Boltzmann equation in PET-MAD, on a structure that the potential relaxed and DFT didn't run on hexagonal Cd₂Pt₃O₈ (P6₃mc), temperature: 300 finished: mean lattice thermal conductivity κ_L at 300 K (BTE, machine learning potential) = 6.54 W m⁻¹ K⁻¹, phonon thermal conductivity in the direction of highest conductivity at 300 K from Boltzmann transport calculations with an ML potential = 8.46 W m⁻¹ K⁻¹, lattice contribution to the thermal conductivity at 300 K, minimized over direction (Boltzmann equation, ML interatomic potential) = 2.69 W m⁻¹ K⁻¹, anisotropy factor κ_lat(max)/κ_lat(min) at T = 300 K from the BTE with MLIP force constants = 3.14, mean phonon thermal conductivity κ_ph at 300 K for isotopically pure material (Boltzmann transport, machine-learned force field) = 6.64 W m⁻¹ K⁻¹, mean relative phonon linewidth at 300 K (BTE, machine-learning potential) = 1.2 %